KRbMg3GeP4 (P2, no. 3), +2.4% uniaxial strain along [001] / PET-MAD-S 1.6+D3(BJ) (machine-learned potential) / frequency of the lowest Γ-point optical mode (negative values denote imaginary frequencies): 59.46 1/cm
W2V4C5Si (P3m1, no. 156) / PET-OMat-S (machine-learned potential) / frequency of the lowest Γ-point optical mode (negative values denote imaginary frequencies): 60.59 1/cm
germanium dioxide (Pnma, no. 62) / r²SCAN / frequency of the lowest Γ-point optical mode (negative values denote imaginary frequencies): 58.70 1/cm
Tl3SbSe3 (R3m, no. 160) / PET-OMAD-S (machine-learned potential) / frequency of the lowest Γ-point optical mode (negative values denote imaginary frequencies): 28.29 1/cm
TaPt6Sn (P4/mmm) / MACE-MPA-0 (machine-learned potential) / frequency of the lowest Γ-point optical mode (negative values denote imaginary frequencies): 56.93 1/cm
Nb8AsP7 (Cmm2), +1.6% biaxial strain in the (010) plane / GGA-PBEsol / frequency of the lowest Γ-point optical mode (negative values denote imaginary frequencies): 87.35 1/cm
Cd2Hg2ZnSe5 (Cm), +0.75% biaxial strain in the (001) plane / PET-OMAD-S (machine-learned potential) / frequency of the lowest Γ-point optical mode (negative values denote imaginary frequencies): 22.31 1/cm
GaSeH (P1, no. 1) / rev-vdW-DF2 / frequency of the lowest Γ-point optical mode (negative values denote imaginary frequencies): 43.80 1/cm